First-principles data

ZnRh2Si in Fm-3m by r2SCAN => density 9.71 g/cm³, energy above competing phases 38 meV/atom, cohesive energy 4.95 eV/atom, states at Fermi level 0.32 per eV per atom
TiPd2 in P6422 by PBE => density 9.30 g/cm³, energy above competing phases 31 meV/atom, cohesive energy 4.84 eV/atom, states at Fermi level 1.04 per eV per atom
lutetium cobaltite perovskite by PBEsol => density 9.57 g/cm³
BaMnCuP2 in P42/mmc by r2SCAN => density 5.19 g/cm³, energy above competing phases 9 meV/atom, cohesive energy 4.03 eV/atom, states at Fermi level 0.26 per eV per atom